formula	space group	system	functional	remark	defect formation energy [eV]
Ba2Ta2O7	Cmcm	neutral barium-site vacancy (6-fold site), supercell size: 44 atoms, reference: pure elements	PBEsol	-	10.29
FeCo14Ge	P4/mmm	neutral cobalt-site vacancy (site 3 of 5), supercell size: 32 atoms, reference: pure elements	PBEsol	-	2.00
CaSnN2	R-3m	neutral tin-site vacancy, supercell size: 28 atoms, reference: pure elements	MACE-MPA-0 (machine-learned potential)	-	4.29
Pt4SSe5Te2	Pm	neutral tellurium-site vacancy (site 2 of 2), supercell size: 24 atoms, reference: pure elements	OFR2	doubtful: it includes the strain energy of another functional's geometry	1.95
MgCrGaS4	Imma	neutral magnesium-site vacancy, supercell size: 28 atoms, reference: pure elements	MACE-MPA-0 (machine-learned potential)	-	3.38
K2YSbS4	P2/m	neutral antimony antisite on the sulfur site (next to 2 Sb and 1 Y), supercell size: 32 atoms, reference: pure elements	WC	doubtful: it includes the strain energy of another functional's geometry	3.13
Pt2NiCu5	Pmmm	neutral copper-site vacancy (site 4 of 4), supercell size: 32 atoms, reference: pure elements	vdW-DF-cx	doubtful: it includes the strain energy of another functional's geometry	1.81
LaNi3Cu2	P6/mmm	neutral lanthanum-site vacancy, supercell size: 36 atoms, reference: pure elements	PBEsol	-	4.14
W3VS7Se	Pm	neutral sulfur-site vacancy (site 1 of 7), supercell size: 24 atoms, reference: pure elements	r²SCAN+D3(BJ)	-	3.34
CaPdCuGa	R3m	neutral palladium-site vacancy, supercell size: 32 atoms, reference: pure elements	HSE06	doubtful: it includes the strain energy of another functional's geometry	1.73
In3GaAl2P6	Cm	neutral phosphorus antisite on the aluminum site (site 2 of 2), supercell size: 36 atoms, reference: pure elements	LDA	doubtful: it includes the strain energy of another functional's geometry	2.97
ScHfTaO6	P42nm	neutral Ta vacancy, 36-atom cell, from the pure elements	r²SCAN+D3(BJ)	doubtful: it includes the strain energy of another functional's geometry	19.20
Sc2RhGa8	P4/mmm	neutral scandium-site vacancy, supercell size: 33 atoms, reference: pure elements	r²SCAN+D3(BJ)-ATM	-	2.62
Sc3Se	P1	neutral scandium-site vacancy (14-fold site), 32-atom supercell, Sc-rich conditions	PET-OMat-S (machine-learned potential)	-	1.72
hilgardite-1A (Ca2H2B5O10Cl)	P1	neutral oxygen-site vacancy (site 5 of 10), supercell size: 40 atoms, reference: pure elements	PBEsol	-	6.04
Si3Ge2Sn	I-4m2	neutral silicon-site vacancy (next to 2 Ge and 2 Si), supercell size: 30 atoms, reference: pure elements	HSE06	doubtful: it includes the strain energy of another functional's geometry	1.29
Ca2TeO5	C2/c	neutral Te-on-Ca antisite, 32-atom cell, from the pure elements	r²SCAN	-	6.82
MnCo7	Fm-3m	neutral Co-on-Mn antisite, 32-atom cell, Co-rich	r²SCAN	doubtful	-0.41
La14InAl	P4/mmm	neutral aluminum self-interstitial, supercell size: 32 atoms, reference: pure elements	PET-OMAD-S (machine-learned potential)	-	-0.37
W2TiMoTe8	P-6m2	neutral Ti-on-W antisite, 36-atom cell, from the pure elements	rVV10	-	-1.26
SrY2F8	P4/mmm	neutral fluorine-site vacancy, supercell size: 33 atoms, reference: pure elements	r²SCAN	-	6.87
Ti4Rh5Cu	P4/mmm	neutral rhodium-site vacancy (site 1 of 3), supercell size: 40 atoms, reference: pure elements	optB88-vdW	doubtful: it includes the strain energy of another functional's geometry	1.91
YbOs2	P63/mmc	neutral Os vacancy (12-fold site), 36-atom cell, Yb-rich	r²SCAN	-	1.63
In7P6Sb	R3m	neutral phosphorus-site vacancy (site 2 of 6), supercell size: 42 atoms, reference: pure elements	r²SCAN+D3(BJ)-ATM	doubtful: it includes the strain energy of another functional's geometry	3.07